SrI2·6H2O (P321): theory against experiment

### Density
| source | value | notes |
|---|---|---|
| expt. | 2.672 g/cm³ | 298 K |
| r2SCAN+rVV10 | 2.83 g/cm³ | calculated |

### Formation energy
| source | value | notes |
|---|---|---|
| expt. | -571.2 kcal/mol for SrI2(H2O)6, or -1.18 eV/atom | formation enthalpy, single crystal, 298 K |
| expt. | -2389 kJ/mol for SrI2(H2O)6, or -1.179 eV/atom | formation enthalpy, 298 K |
| expt. | -2397 kJ/mol for SrI2(H2O)6, or -1.183 eV/atom | formation enthalpy, trigonal |
| r2SCAN+rVV10 | -1.225 eV/atom | calculated |